Mg2 Se2 Sn3 Te3 [No. 71] | OFR2 | calculated E_g (direct) 0.552 eV
mercury(II) cyanamide [No. 14] | rev-vdW-DF2 | calculated E_g (direct) 1.957 eV
Ag2 Be1 Ge1 Se4 [No. 40] | PBEsol | enthalpy of formation -0.2 eV per atom
chromium titanium aluminum carbide [No. 194] | LDA | D(E) averaged from about 0.4 eV below to about 0.4 eV above E_F 0.756 states/eV per atom | maximum spin magnetic moment on a single atom 0.000 μB | spin polarisation near the Fermi level 17.02 %